gas-phase reaction TiCp(OMe)3 → TiCp(OMe)2 + OMe; ωB97M(2)//PBE0-D3(BJ) (remark: not checked against measurements); bond dissociation enthalpy at 298 K 353.2 kJ/mol
HfO2/SiO2 on Si(001), Si atom (bonded to 2 O at 1.63 to 1.64 Å and 2 Si at 2.32 to 2.37 Å; 4.1 Å from the defect's centre; 0.6 Å into the Si from the Si/SiO2 interface at the channel's upper face) at interstitial H (charge -1; 2.2 Å into the amorphous SiO2 from the Si/SiO2 interface at the channel's upper face) in a stack; PBEsol ΔSCF on HSE06 geometries (remark: atoms' shifts narrowly missed their lab check; one small model of the interface; includes a wider rearrangement of the stack; the frozen core made Si's shifts 12% too large in test molecules); core-level Si 2p binding-energy shift (relative to the mean line inside the Si without the defect) 1.54 eV; initial-state part of the Si 2p shift (relative to the mean line inside the Si without the defect) 0.87 eV; final-state (screening) part of the Si 2p shift (relative to the mean line inside the Si without the defect) 0.67 eV
gas-phase dissociative ionization e⁻ + Mg(NH2)(NEt2) → Mg(NEt2)⁺ (rearranged) + NH2 + 2 e⁻; ωB97M-V//ωB97X-D3(BJ) (remark: not checked against measurements); thermochemical threshold energy at 0 K 10.18 eV
BH2Cl on the (0001) surface of ruthenium; r2SCAN+rVV10//rev-vdW-DF2 (remark: the same calculation in rev-vdW-DF2 missed its lab check); adsorption energy (negative if bound) -3.02 eV; formation energy (against BH3(g), HCl(g) and H2(g)) -3.96 eV
a single Bi adatom on bare θ-TaN(0001), ending in Ta; rev-vdW-DF2; distance to the nearest Ta atom (at the easiest hop's saddle) 2.82 Å; height above the clean surface's outermost atom (at the easiest hop's saddle) 2.41 Å; Bader charge (at the easiest hop's saddle) -0.30 e; magnitude of its Hirshfeld spin moment (at the easiest hop's saddle) 0.00 μB
aluminium nitride (P6_3mc, no. 186), lattice N atom given an initial recoil energy, wurtzite structure, bonded to 4 Al, 192-atom cell at 0 K, kicked about 3° off [10-10], 59° from pointing at a bonded neighbour, on a line that passes 0.5 Å from the Al atom 3.6 Å ahead, one trajectory after a recoil of 15.7 eV; r2SCAN molecular dynamics; distance of the struck atom from its site (at 2.29 fs) 0.33 Å; distance of the struck atom from its site (at 3.83 fs) 0.55 Å; distance of the struck atom from its site (at 5.39 fs) 0.75 Å; distance of the struck atom from its site (at 7.88 fs) 1.06 Å; distance of the struck atom from its site (at 11.59 fs) 1.44 Å; distance of the struck atom from its site (at 17.26 fs) 1.87 Å
fluorinated MgO(111) (13.1 bridging F/nm²) after O → 2 F exchange at 6.6 sites per nm², reaction O(surface) + 2 HF(g) → 2 F(surface) + H2O(g), 0.92 nm² cell; rev-vdW-DF2//r2SCAN+rVV10 (remark: not checked against measurements; a rebuilt layer, which a real surface needn't reach); mean reaction energy (from zero up to this coverage) -1.67 eV; mean reaction energy (from 4.4 per nm² up to this coverage) -1.92 eV
amorphous mixed oxide of indium, gallium and zinc in the atomic proportions 1:1:4, 10 non-hydroxyl O atoms (those within 4 Å of the defect) at interstitial H (charge -1; as a hydroxyl; nearest metals Zn at 2.2 Å, Zn at 2.3 Å, In at 2.5 Å, Zn at 2.7 Å and Zn at 2.9 Å); DFT-r2SCAN (remark: not checked against measurements; a learned potential made the glass; metals trap two of the electrons, and in HSE06 such forms are almost never as stable as charge +1; includes a lasting rearrangement of the glass; without the cell's charged background, about 0.2 eV higher per unit of positive charge); mean initial-state O 1s binding-energy shift (relative to the same atoms without the defect) -0.03 eV
free pair of neutral phosphorus and bismuth atoms, lowest electronic state found; scalar-relativistic r2SCAN; highest occupied orbital energy (1.3 Å apart) -4.34 eV; highest occupied orbital energy (1.4 Å apart) -4.70 eV; highest occupied orbital energy (1.5 Å apart) -5.07 eV; highest occupied orbital energy (1.6 Å apart) -5.41 eV; highest occupied orbital energy (1.8 Å apart) -5.97 eV; highest occupied orbital energy (2 Å apart) -6.34 eV
aqueous cleavage of the Si-O bond of Si(OSiH3)2(CH3)-OSiH3 (a cluster model of a low-k organosilicate) by water (helped by H2PO4⁻), 3 further explicit waters, etchant at 1 mol/L, associative path; ωB97M-V/C-PCM//B3LYP-D4 (remark: this method missed its lab check; in ωB97M-V/SMD it lies below a neighboring minimum, so is no barrier from that side); Gibbs energy of the second transition state relative to the separated reactants (H transfer, 25 °C) 72.4 kJ/mol
low quartz (silicon(IV) oxide), (B_Si–N_O) defect complex, charge +1, spin 1/2, about C1 symmetry, nucleus: O with 1 N at 1.33 Å and 1 Si at 1.75 Å, 1.33 Å from the atom with the most spin; r2SCAN on HSE06 geometries; quadrupole coupling eQVzz/h of ¹⁷O -12.9 MHz; net spin on the atom (in its Voronoi cell) 0.258 electrons
gaseous ReCp(C2H4)(CO)2; PBE0-D3(BJ); dipole moment 4.31 D; HOMO energy -6.25 eV; computed HOMO-LUMO gap 5.78 eV; zero-point energy 412.8 kJ/mol; standard entropy at 298 K 449 J/(mol K); harmonic wavenumber of the strongest infrared band 2018 cm-1
initially bare wurtzite ZnO(10-10) after O → 2 F substitution of 8.9 O per nm², removal of one surface atom as ZnF2(g), 1.34 nm² cell; RPBE//r2SCAN+rVV10 (remark: not checked against measurements; an upper bound); removal energy (at the easiest site found, with any ligands taken from the surface) 2.16 eV
gaseous TiCl3(OEt), name: trichloro(ethoxo)titanium; binary-encounter-Bethe (BEB) theory on Hartree-Fock orbitals with an ωB97M-V threshold (remark: not checked against measurements; Hartree-Fock's electronic state may differ from DFT's); peak total electron-impact ionization cross section 18.0 Å²; electron energy at the peak of the ionization cross section 78 eV
PH* dissociation to H* and P* on the Al-terminated RuAl(100) surface; rev-vdW-DF2 (remark: not checked against measurements); reaction energy (each species adsorbed separately) -0.69 eV
pristine copper (111) substrate, intact adsorbed AsH3, coverage 1.14 per nm²; r2SCAN on r2SCAN+rVV10 geometries; work function with the adsorbate 4.10 eV
the gas-phase dissociative electron attachment e⁻ + TaO → Ta⁻ + O; ωB97M-V//ωB97X-D3(BJ) (remark: not checked against measurements; includes a large, rough spin-orbit shift; an atom's spin-orbit lowering may be too small); thermochemical threshold energy at 0 K 7.90 eV
the gas-phase reaction NH3 + SiCl(OSiH3)3 → HCl + Si(NH2)(OSiH3)3, second reactant: a molecular model of a chloride; surface modeled: silica; transition-state theory with Eckart tunneling on r2SCAN-D4//ωB97X-D3(BJ) (remark: not checked against measurements); log10 of the rate constant in cm³ molecule⁻¹ s⁻¹ (100 °C, high-pressure limit) -20.6; log10 of the rate constant in cm³ molecule⁻¹ s⁻¹ (200 °C, high-pressure limit) -19.4; log10 of the rate constant in cm³ molecule⁻¹ s⁻¹ (300 °C, high-pressure limit) -18.5; log10 of the rate constant in cm³ molecule⁻¹ s⁻¹ (400 °C, high-pressure limit) -17.9
Ga0.75Sc0.25N (wurtzite), Gd content 8.33% of cation sites, stress-free, one quasi-random Ga32Sc12Gd4N48 cell; r2SCAN+rVV10; volume per cation site 25.02 Å³; c/a ratio 1.566; mean internal parameter u 0.3883
Mn(CO) + I⁻ channel of DEA to gaseous MnI(CO); r2SCAN-D4//ωB97X-D3(BJ) (remark: not checked against measurements; a ligand is only loosely held, with no true bond); thermochemical threshold energy at 0 K 0.77 eV
the reaction CHCH2CH2C* → CCH2CH2C* + H* on Ir(111); harmonic transition-state theory on r2SCAN+rVV10//rev-vdW-DF2 (remark: the same calculation in rev-vdW-DF2 missed its lab check on barriers; the saddle has no imaginary mode on a rigid slab); log10 of the forward rate constant in s⁻¹ (200 °C) 13.0; log10 of the forward rate constant in s⁻¹ (300 °C) 13.1; log10 of the forward rate constant in s⁻¹ (400 °C) 13.1; log10 of the backward rate constant in s⁻¹ (300 °C, per site at unit coverages) 5.7
the gas-phase reaction Si(CH3)3(N(C(CH3)(NCH3))(CH3)) → HMe-amd + Si(CH2)(CH3)2, HMe-amd: N,N'-dimethylacetamidine; transition-state theory on PBE0-D3(BJ) with Lindemann falloff (remark: the same calculation in ωB97M-V missed its lab check on main-group rates; the saddle lies below the separated products); log10 of the rate constant in s⁻¹ (300 °C, in 100 Pa of N2) -11.0
rearranged F-containing amorphous HfO2 after adsorption of 1.7 HF/nm², 1.20 nm² cell; r2SCAN+rVV10 (remark: a rebuilt layer, which a real surface needn't reach; one patch of a glass that a learned potential made); mean Bader charge before the modification (lifted surface O bonded to 2 H of the added atoms) -1.34 e; mean Bader charge after the modification (lifted surface O bonded to 2 H of the added atoms) -1.22 e; mean length of the intact back bonds to Hf before the modification (lifted surface O bonded to 2 H of the added atoms) 1.982 Å; mean length of the intact back bonds to Hf after the modification (lifted surface O bonded to 2 H of the added atoms) 2.243 Å
SiH4* → SiH3* + H* on Si-terminated C54-TiSi2(111) with 7.3 Cl/nm² preadsorbed, 1.36 nm² cell; harmonic transition-state theory on rev-vdW-DF2 (remark: this method missed its lab check on clean surfaces' barriers; the surface itself rearranges; the layer rearranges into a lower form than its reference; an adsorbed state may be short-lived; the layer has a lower arrangement that the search missed; counts from the reactant's rearranged layer; the top may be too high, as its layer is in a higher form than the reactant's; may include a further rebuilding of the surface); log10 of the backward rate constant in s⁻¹ (300 °C, per site at unit coverages) 3.3